VS (P63/mmc), (21-30) surface, ending in S over 2 V, S and S, from the bulk band edges by DFT (r2SCAN) => ionization potential 4.7 eV
YPSe3S (0 1 1) (P-1, No. 2), top layer Se (out of YSe), then Se, P, Y (out of YSe) and S, from the bulk band edges by hybrid DFT (HSE06) => ionization potential 6.5 eV
La(SO4)Cl (0 1 0) (P2_1/c, No. 14), top layer La, then O, from the bulk band edges by hybrid DFT (HSE06) => ionization potential 7.2 eV
Cs2TcF6 (P-3m1), (0001) surface, ending in Cs over 3 F, from the bulk band edges by DFT (r2SCAN) => ionization potential 5.4 eV
CdGeAsP (0 1 0) (Cc, No. 9), top layer CdAs, then Ge, from the bulk band edges by hybrid DFT (HSE06) => ionization potential 5.3 eV
Ag2Mo2O7 (P-1), (1-11) surface, ending in O over Ag, from the bulk band edges by DFT (r2SCAN) => ionization potential 6.2 eV
C5H6O6U (0 1 1) (P2_1/c, No. 14), top layer a half layer of O, then H, from the bulk band edges by hybrid DFT (HSE06) => ionization potential 8.7 eV
Ba2TiVO6 (1 1 0) (I4/mmm, No. 139), top layer Ba2O2, then TiVO4, from the bulk band edges by hybrid DFT (HSE06) => ionization potential 3.1 eV
Ba2Pt3O8 (C2/m), (111) surface, ending in O over PtO, from the bulk band edges by hybrid DFT (HSE06) => ionization potential 5.2 eV
γ-Bi2MoO6 (1 0 0), top layer O, then a half layer of O, Mo, 2 Bi, a half layer of O and 3 O, from the bulk band edges by hybrid DFT (HSE06) => ionization potential 6.8 eV
Ta4Rh5Sb5 (3 1 2) (I-4, No. 82), top layer RhSb, then Ta4Rh3Sb4, from the bulk band edges by DFT (r2SCAN) => ionization potential 4.8 eV
Ag2GaBSe4 (1 0 1) (I-4, No. 82), top layer Se, then B, from the bulk band edges by hybrid DFT (HSE06) => ionization potential 6.2 eV
Tl2Hg3S4 (1 0 0) (C2/c, No. 15), top layer TlS, then S, from the bulk band edges by r2SCAN+rVV10 => ionization potential 5.6 eV
BaMnP2O7 (0 0 1) (P2_1/c, No. 14), top layer O, then Ba, from the bulk band edges by hybrid DFT (HSE06) => ionization potential 6.3 eV
BaCrF5 (0 1 0) (P2_12_12_1, No. 19), top layer F, then 2 F, from the bulk band edges by r2SCAN+U => ionization potential 7.0 eV
Na2W2O7 (0 1 0) (Cmc2_1, No. 36), top layer Na, then O, from the bulk band edges by hybrid DFT (HSE06) => ionization potential 7.5 eV